Pca2₁ HfO2 with 6.25% Ce on the cation sites, (111) film, +2% biaxial strain, one Hf30Ce2O64 SQS | r²SCAN+rVV10 | mean Born effective charge on Ce atoms: 5.42 e | mean Born effective charge on Hf atoms: 5.23 e | mean Born effective charge on O atoms: -2.62 e
monoclinic (P21/c) HfO2 with Ce on 12.5% of the cation sites, with the dopants filling adjacent cation planes in turn, normal to the polar phase's c axis, stress-free, Hf28Ce4O64 cell | r²SCAN+rVV10 | mean Born effective charge on Ce atoms: 5.45 e | mean Born effective charge on Hf atoms: 5.21 e | mean Born effective charge on O atoms: -2.62 e
monoclinic (P21/c) ZrO2 with Ce on 6.25% of the cation sites, with the dopants filling adjacent cation planes in turn, normal to the polar phase's c axis, stress-free, Zr30Ce2O64 cell | r²SCAN+rVV10 | mean Born effective charge on Ce atoms: 5.54 e | mean Born effective charge on Zr atoms: 5.33 e | mean Born effective charge on O atoms: -2.67 e
polar orthorhombic (Pca21) ZrO2 with Ce on 12.5% of the cation sites, (001) film at 0% biaxial strain, one quasi-random Zr28Ce4O64 cell | r²SCAN+rVV10 | mean Born effective charge on Ce atoms: 5.57 e | mean Born effective charge on Zr atoms: 5.44 e | mean Born effective charge on O atoms: -2.73 e
Pca2₁ ZrO2 with 9.38% Ce on the cation sites, cell and ions relaxed to zero stress, single Zr29Ce3O64 SQS cell | r²SCAN+rVV10 | mean Born effective charge on Ce atoms: 5.55 e | mean Born effective charge on Zr atoms: 5.42 e | mean Born effective charge on O atoms: -2.72 e
Pca2₁ Hf0.5Zr0.5O2 with 12.5% Ce on the cation sites, (001) film, -2% biaxial strain, one Hf14Zr14Ce4O64 SQS | r²SCAN+rVV10 | mean Born effective charge on Ce atoms: 5.56 e | mean Born effective charge on Hf atoms: 5.31 e | mean Born effective charge on Zr atoms: 5.40 e | mean Born effective charge on O atoms: -2.69 e
m-phase Hf0.5Zr0.5O2 (P21/c) with a cerium content of 6.25% of all cations, polar-phase (111) in-plane lattice, ε∥ = +2%, this phase in its lowest-energy epitaxial orientation, single quasirandom Hf15Zr15Ce2O64 supercell | r²SCAN+rVV10 | mean Born effective charge on Ce atoms: 5.59 e | mean Born effective charge on Hf atoms: 5.24 e | mean Born effective charge on Zr atoms: 5.30 e | mean Born effective charge on O atoms: -2.64 e
cerium-doped tetragonal-phase ZrO2 (P42/nmc), doping level 12.5% of cation sites, cell and ions relaxed to zero stress, single Zr28Ce4O64 SQS cell | r²SCAN+rVV10 | mean Born effective charge on Ce atoms: 5.44 e | mean Born effective charge on Zr atoms: 5.51 e | mean Born effective charge on O atoms: -2.75 e